| compound | case | theory | remark | ¹⁷O C_Q [MHz] |
|---|---|---|---|---|
| a-InGaZnO4 cooled at a rate of 270 × 10¹² K/s | O atom (bonded to 2 In and 1 Ga at 1.83 to 2.16 Å), defect-free, melt-quenched sample 2 | LAK on r2SCAN geometries | such values missed their lab check; a learned potential made the glass | 3.52 |